We ran ωB97X-D3(BJ) on gaseous GeCl2I2 (name: dichlorodiiodogermane) and found that its Ge-Cl distance (center to ligand) is 2.123 Å, its Ge-I distance (center to ligand) is 2.455 Å, its Cl-Ge-Cl angle is 107 degrees, its smallest Cl-Ge-I angle is 109 degrees, its largest Cl-Ge-I angle is 110 degrees and its I-Ge-I angle is 112 degrees.

We ran ωB97X-D3(BJ) on gaseous GeCl2(NMe2)2 (name: dichlorobis(dimethylamino)germane) and found that its Ge-Cl distance (center to ligand) is 2.148 Å, its Ge-N distance (center to ligand) is 1.804 Å, its Cl-Ge-Cl angle is 106 degrees, its smallest Cl-Ge-N angle is 108 degrees, its largest Cl-Ge-N angle is 113 degrees and its N-Ge-N angle is 110 degrees.

When the abstraction GeCl4(g) + CH3(g) → GeCl3(g) + CH3Cl(g) is calculated with ωB97X-D3(BJ), the Ge-Cl distance (reacting bond in the first reactant) is 2.11 Å, the Ge-Cl Mayer bond order (reacting bond in the first reactant) is 1.12 and the Hirshfeld charge on the Ge in the first reactant is 0.42 e.